Simulation summary

harmonic transition-state theory on RPBE//rev-vdW-DF2 gives Cl transfer from TiCpCl3* to AlCl₃* giving TiCpCl2* and AlCl₄* on Al-terminated γ-TiAl(110) (remark: may include the slab's own magnetism; DFT didn't follow the whole path; further bonds break past the saddle) a log10(kf/s⁻¹) at 200 °C, per site at unit coverages of 0.6, a log10(kf/s⁻¹) at 300 °C, per site at unit coverages of 2.4, a log10(kf/s⁻¹) at 400 °C, per site at unit coverages of 3.7 and a log10 kb (s⁻¹ per site, unit coverages) at 300 °C of 3.9. transition-state theory on rev-vdW-DF2//r²SCAN+rVV10 (no better than guessing on published processes) predicts that the initial uptake of tricarbonyl(trimethylenemethane)ruthenium after the inhibitor acetylacetone (enol) (100 Pa; a layer with a one-molecule gap in each cell wherever it stays) on bare C54-TiSi₂(001) substrate against an amorphous SiO₂ substrate with 4.1 × 10¹⁴ OH/cm² (precursor at 10 Pa) (remark: this method missed its lab check on sticking probabilities; first steps on ideal surfaces, not a film's selectivity; one patch of a glass that a learned potential made; the reference surface relaxed to a lower form; the slab has a lower form; this approach missed its lab check on selectivity; uptake on TiSi2(001) is rough) has a log10 of the uptake rate ratio, TiSi₂(001) versus SiO₂, 150 °C of 8.7. HSE06 + one-dimensional multiphonon theory predicts that a nearest-neighbor S_Si–Niᵢ pair in Si (net spin 0 μB at charge 0 and 1 μB at charge -1, in a metastable form at charge 0) (remark: it has rearranged away from the named sites; from an extrapolated curve; other routes probably dominate; such values missed their lab check badly, and real capture can be far faster) has an electron trapping cross-section at 300 K, direct multiphonon mechanism, trap charge 0 before capture of 6.4e-18 cm², an electron trapping cross-section at 150 K, direct multiphonon mechanism, trap charge 0 before capture of 6.2e-19 cm², an electron trapping cross-section at 450 K, direct multiphonon mechanism, trap charge 0 before capture of 2.4e-17 cm², a Cn (300 K, direct multiphonon capture, defect charge q = 0 before capture) of 1.3e-10 cm³/s and an Eσ for electron capture near 300 K, initial charge state q = 0 of 0.09 eV. HSE predicts that Cu₂LiSi (Fm3̄m, #225) (r2SCAN structure) has a ρλ at constant λ of 9.11 ×10⁻¹⁶ Ω m².